Simulation summary

According to HSE06+D3(BJ), a Te(Se)⁰ center (site 1 of 3) in trigonal Pt5S4Se3Te3 [P3m1, No. 156] (45-atom simulation cell) has a density of states N(E) averaged over approximately EF ± 0.4 eV of 0.153 states/eV per atom. At the DFT (PBEsol) level, a V(W)⁰ center in hexagonal TiNbWN3 [P-6, No. 174] (36-atom simulation cell) (remark: doubtful: the average over energy may be far from the value at the Fermi level itself, and can even change the other way) shows a density of states N(E) averaged over approximately EF ± 0.4 eV of 0.205 states/eV per atom. According to r²SCAN+D3(BJ)-ATM, a Ne(i)⁰ center in rhombohedral Ag6Cu [R-3, No. 148] (28-atom simulation cell) has a density of states N(E) averaged over approximately EF ± 0.4 eV of 0.250 states/eV per atom. According to DFT-LDA, trigonal SrCaCu2P2 [P-3m1, No. 164] has a density of states N(E) averaged over approximately EF ± 0.4 eV of 0.172 states/eV per atom. According to DFT (PBEsol), a V(Y)⁰ center (next to 3 Pt and 3 Se) in rhombohedral Y8Pt3PSe4 [R-3m, No. 166] (32-atom simulation cell) has a density of states N(E) averaged over approximately EF ± 0.4 eV of 0.582 states/eV per atom. According to r²SCAN+SOC, a Ti(W) center in orthorhombic HfTaW2Si2 [Fmm2, No. 42] (12.5% Ti doping) has a density of states N(E) averaged over approximately EF ± 0.4 eV of 0.584 states/eV per atom. According to r2SCAN meta-GGA, a Bi(Y) center (3-fold site) in hexagonal Y3InN2 [P63/mmc, No. 194] (1/18 substitution) has a density of states N(E) averaged over approximately EF ± 0.4 eV of 0.296 states/eV per atom. At the rVV10 level, a neutral F interstitial in GeBiTe3 [P-1] (30-atom cell) shows a density of states N(E) averaged over approximately EF ± 0.4 eV of 0.457 states/eV per atom. According to r²SCAN+D4, a V(Ba)⁰ center (14-fold site) in hexagonal Ba4SrGaAl5 [P-6m2, No. 187] (33-atom simulation cell) has a density of states N(E) averaged over approximately EF ± 0.4 eV of 0.689 states/eV per atom. According to r2SCAN meta-GGA, hexagonal Ta2VCo3 [P63/mmc, No. 194] has a density of states N(E) averaged over approximately EF ± 0.4 eV of 1.085 states/eV per atom. According to DFT-LDA, tetragonal YZn6Ga2 [P4/mmm, No. 123] has a density of states N(E) averaged over approximately EF ± 0.4 eV of 0.252 states/eV per atom. According to DFT (PBEsol), a V(Nb)⁰ center (4-fold site) in tetragonal Nb5S2 [I4/mmm, No. 139] (35-atom simulation cell) has a density of states N(E) averaged over approximately EF ± 0.4 eV of 0.683 states/eV per atom.